Sr7Cu4S4 [P-3m1, trigonal]; DFT (PBE); crystal density 3.98 g/cm3; energy relative to competing phases 22 meV/atom; atomization energy per atom 3.69 eV/atom; N(E_F) 0.22 per eV per atom
Sr3SbBO3 [P63/mmc, hexagonal]; DFT (r2SCAN); volume per atom 21 A^3/atom
B1 indium nitride; r²SCAN+rVV10; crystal density 8.55 g/cm3; energy relative to competing phases 133 meV/atom; atomization energy per atom 3.74 eV/atom; vs observed: InN (wurtzite, P63mc): density = 6.88 g/cm³ (300 K), cohesive energy = 175 kcal/mol
GaAs with Be impurities at 10^20.5 cm⁻³, grown at 1000 °C under conditions corresponding to 0.67 on a scale from anion-poor (0) to anion-rich (1); VASP (PBEsol with hybrid band edges); log10 p (cm^-3) 20.31; acceptor ionisation energy 0.0202 eV; solid solubility as log10(atoms/cm³) 20.71; chemical-potential supersaturation -0.0481 eV
La2Sb(001) surface [I4/mmm, tetragonal]; r²SCAN+rVV10; specific surface energy 0.8 J/m2
surface of HO–Si–Si(O)–Br dimers strained by +1%; DFT (PBE); strain and steric energy 0.92 eV per dimer; ionization potential 4.97 eV
sodium thioarsenate [Cmc21, orthorhombic]; DFT (r2SCAN); crystal density 2.56 g/cm3; energy relative to competing phases -30 meV/atom; atomization energy per atom 3.16 eV/atom
BaCe4Rh5(010) surface [Cmcm, orthorhombic]; DFT (PBE); E_vac − E_F 2.0 eV
PrNiH3 [Cmcm]; DFT (r2SCAN); E_f -0.5 eV/atom
4H polytype of SiC containing 10^19.3 Al dopant atoms/cm³ after growth at 1750 °C with anion share 1; HSE06 defect energies in mass action; log10 p (cm^-3) 18.10; log10 of the compensating charge density in cm⁻³ 15.11; chemical-potential supersaturation -0.314 eV
GeAsSe [Pnna, orthorhombic]; r²SCAN+D4; net spin moment 0.0 μB per atom
strontium thioaluminate [P21/c, monoclinic]; DFT (r2SCAN); volume per atom 26 A^3/atom